[r2SCAN] CuPt-ordered In0.5Ga0.5Sb, at 3 GPa: calculated band gap = 0.0 eV [experiment: In0.5Ga0.5Sb (alloy, F-43m) at ambient pressure: band gap = 0.34 eV]